tetragonal La$_{2}$MnAgC (No. 123) by r²SCAN -> mean Bader effective charge Q$_{B}$ of La 1.44 e, mean Bader effective charge Q$_{B}$ of Mn 0.26 e, mean Bader effective charge Q$_{B}$ of Ag -1.27 e, mean Bader effective charge Q$_{B}$ of C -1.87 e
Mg$_{3}$SiO$_{4}$F$_{2}$ norbergite by r²SCAN -> mean Bader effective charge Q$_{B}$ of Mg 1.78 e, mean Bader effective charge Q$_{B}$ of Si 3.30 e, mean Bader effective charge Q$_{B}$ of O -1.70 e, mean Bader effective charge Q$_{B}$ of F -0.91 e
monoclinic Ca$_{2}$InBiSb (No. 11) by r²SCAN+rVV10 -> mean Bader effective charge Q$_{B}$ of Ca 1.40 e, mean Bader effective charge Q$_{B}$ of In -0.11 e, mean Bader effective charge Q$_{B}$ of Bi -0.97 e, mean Bader effective charge Q$_{B}$ of Sb -1.72 e
Ta4NiB (P4/mcc) by r²SCAN -> mean Bader effective charge Q$_{B}$ of Ta 0.68 e, mean Bader effective charge Q$_{B}$ of Ni -1.20 e, mean Bader effective charge Q$_{B}$ of B -1.53 e